Calculated properties

formula, space group, system, method, result
(11-20)-oriented RhCoPt2 surface, #166, 8.1 Å thick film, BEEF-vdW, net magnetization 0.67 μB/atom
(1 1 0)-oriented CoCu3Al surface, #107, 7.5 Å thick film, SevenNet-0 (machine-learned potential), surface energy 1.41 J/m^2
CdZnS2, #216, "neutral sulfur self-interstitial, 32-atom supercell, referenced to the pure elements", DFT (r2SCAN), E_f 1.75 eV
V3W2Mo3, Immm, "(100) surface, 4.6 Å film", vdW-DF3-opt2, E_vac − EF 4.39 eV
NaAg3S2, #227, -, evGW@r2SCAN, theoretical widest DOS gap near the Fermi level EF 1.806 eV; theoretical E_gap (HOMO-LUMO) 1.806 eV
NaAsS2, #15, -, DFT-PBEsol, lowest zone-centre optic mode frequency (negative when imaginary) 63.64 1/cm
In3As2Sb, #164, "neutral arsenic-on-indium antisite (next to 6 As), cell size N_atoms = 24", DFT-PBEsol, average DOS within approximately ±0.4 eV of the Fermi level 0.453 states/eV per atom
SnGeSeTe, Cc, "(010) surface, 12.6 Å film", DFT-PBEsol, ionization potential (IP) 4.69 eV